Formula	Case	Theory	Remark	Ga 2p chemical shift in binding energy, referenced to the average of all Ga sites in the defect-free film [eV]
amorphous InGaZnO4	Ga atom (neighbours O at 1.80, 1.86 and 1.98 Å; H at 1.55 Å; nearest metal Zn at 2.77 Å; 1.55 Å from the defect) at an O vacancy holding one H (charge -1; as H on metal; the missing O was bonded to 2 Ga and 1 Zn; nearest metals Ga at 1.6 Å, Zn at 1.6 Å, Ga at 1.9 Å, Zn at 3.6 Å and Ga at 3.8 Å)	LAK ΔSCF on r2SCAN geometries	not checked against measurements; a learned potential made the glass; metals trap two of the electrons, and in HSE06 such forms are almost never as stable as charge +1; includes a lasting rearrangement of the glass; without the cell's charged background, about 0.2 eV higher per unit of positive charge	-0.32